Simulation summary

α-cristobalite SiO2(101) with 4.9 Si-CH3 per nm², etch step (*O)3Si(CH3) + H2O(g) → (*O)2Si(CH3)(OH) + *OH (H2O breaking the Si-O back bond), cell area 1.63 nm²
functional: rev-vdW-DF2//r2SCAN+rVV10
remark: not checked against measurements
energy change on adsorption of the intact reactant (negative if bound): -0.33 eV
energy of reaction (infinitely separated reactants to product): 1.10 eV
reaction energy E_rxn of product formation at the best site located, referenced to infinitely separated reactants: -0.02 eV

(0001) face of beta-Si3N4 carrying 6.0 NH2 and 6.0 NH groups per square nanometer, etch step (*N)2(*NH)Si(CF3) + HCl(g) → (*N)2(*NH)SiCl + CHF3(g) (HCl replacing CF3), cell area 1.50 nm²
functional: HSE06-D3(BJ)//r2SCAN+rVV10 with a CCSD(T) cluster correction
remark: not checked against measurements
energy change on adsorption of the intact reactant (negative if bound): -0.21 eV
reaction energy from separated reactants to separated products: -1.34 eV
energy of reaction from infinitely separated reactants to surface-bound products prior to desorption: -1.66 eV
energy required to desorb the volatile reaction product: 0.32 eV

silicon (001)-2x1 passivated with chlorine except at the sites involved, reaction SiH3Cl(g) → SiH2Cl* + H* (dissociative adsorption) at the two atoms of one dimer (bare Si and bare Si), cell area 2.36 nm²
functional: RPBE//r2SCAN+rVV10
remark: not checked against measurements
energy change on reactant adsorption (adsorbed minus separated): -0.03 eV
energy change on forming the product from the separated reactants: -1.61 eV

YF3(010), ligand transfer F* + Al(CH3)3 → CH3* + AlF(CH3)2, which hands CH3 to a top Y atom (originally bonded to 8 F), 1.66 nm² supercell
functional: rev-vdW-DF2//r2SCAN+rVV10
remark: not checked against measurements
energy of adsorption before the reaction step (negative if bound): -0.93 eV
reaction energy from the separated reactants to the separated products: 0.77 eV
energy change from the separated reactants to the products as adsorbed, desorption not included: -0.80 eV
energy of the desorbed gaseous product relative to its adsorbed state: 1.57 eV

surface-fluorinated monoclinic HfO2(-111) (F coverage: 18.3 atoms/nm²), ligand transfer F* + BBr3 → Br* + BFBr2, which hands Br to a top Hf atom (originally bonded to 5 F and 3 O), 1.31 nm² supercell
functional: RPBE//r2SCAN+rVV10
remark: not checked against measurements; the starting site has a lower form; the surface is metastable, as it has a lower form
energy of adsorption before the reaction step (negative if bound): 0.30 eV
ΔE_rxn (separated reactants → separated products, lowest-energy surface configuration found): 0.03 eV

Cl-terminated Ge(111), reaction SiH4(g) + Cl* → SiH3* + HCl(g) (exchange with a surface group; the two bonds swap partners) at a surface Ge atom, 1.25 nm² supercell
functional: r2SCAN+rVV10
remark: not checked against measurements
energy of adsorption before reaction, with negative values for bound states: -0.13 eV
reaction energy from separated reactants to separated products: 0.16 eV
E_rxn with the gaseous product still adsorbed, relative to the separated reactants: -0.03 eV
energy needed to release the adsorbed product into the gas phase: 0.18 eV

otherwise hydrogen-terminated Si(110) surface, reaction SiH3CH3(g) → SiH2CH3* + H* (dissociative adsorption) at two bonded surface atoms (bare Ge and bare Ge), 1.25 nm² supercell
functional: RPBE//r2SCAN+rVV10
remark: not checked against measurements
energy of adsorption before reaction, with negative values for bound states: 0.18 eV
E_rxn (product vs. separated reactants): -0.88 eV

H-covered 3C-SiC(001)-2×1, reaction CH3(g) + H* → CH4(g) (abstraction by a radical) at a surface Si atom, 1.52 nm² supercell
functional: ωB97M-V//r2SCAN+rVV10
remark: not checked against measurements
energy of adsorption before reaction, with negative values for bound states: -0.18 eV
reaction energy from separated reactants to separated products: -0.91 eV
E_rxn with the gaseous product still adsorbed, relative to the separated reactants: -1.02 eV
energy needed to release the adsorbed product into the gas phase: 0.11 eV